DFT results

Compound  Space group  Case  Method  Remark  Result
ScFe6Ge4  R-3m  Sb_Ge defect (10-fold site), 1 out of 16  BEEF-vdW  not the ground state  density of states within about 0.4 eV of the Fermi level 0.849 states/eV per atom; spin polarisation near the Fermi level -25.27 %; net spin moment of the cell 53.6 μB; largest spin moment on one atom 2.342 μB
VNi3Se4  P-43m  Cr_V defect, 1 out of 4  PBEsol  -  density of states within about 0.4 eV of the Fermi level 0.837 states/eV per atom; spin polarisation near the Fermi level -4.04 %; net spin moment of the cell 3.357 μB; largest spin moment on one atom 0.326 μB
Cs2Lu2Bi2S  I4/mmm  -  HSE06  -  density of states within about 0.4 eV of the Fermi level 0.216 states/eV per atom
Zr5S8  R-3m  -  HISS  -  density of states within about 0.4 eV of the Fermi level 0.256 states/eV per atom
AuGa  Pnma  Zn_Ga defect, 1 out of 16  GAM  -  density of states within about 0.4 eV of the Fermi level 0.264 states/eV per atom
Nb4AlC3  P63/mmc  Si_C defect (site 1 of 2), 4.17% Si doping  PBEsol  -  density of states within about 0.4 eV of the Fermi level 0.311 states/eV per atom
ZrGe  Pnma  Ta substituting for Zr, 1 in 16  LDA  doubtful: the average over energy may be far from the value at the Fermi level itself, and can even change the other way  density of states within about 0.4 eV of the Fermi level 0.340 states/eV per atom
Ca2Pd3AuGa4  P-4m2  -  MS-B86bl  -  density of states within about 0.4 eV of the Fermi level 0.505 states/eV per atom
Sc3Pd2In3  P-62m  Al_In defect, 1 out of 9  r²SCAN+rVV10  -  density of states within about 0.4 eV of the Fermi level 0.544 states/eV per atom
ordered La2YP0.5Sb2.5  P-1  -  PBEsol  -  density of states within about 0.4 eV of the Fermi level 0.218 states/eV per atom; energy of mixing from La6PSb5 and Y6PSb5 in the C2/m structure 11.84 meV/atom
Pt7Cu  Fm-3m  Mg_Cu defect, 1 out of 4  HSE06  -  density of states within about 0.4 eV of the Fermi level 0.839 states/eV per atom
A15 V3Ge  Pm-3n  -  BEEF-vdW  -  density of states within about 0.4 eV of the Fermi level 1.319 states/eV per atom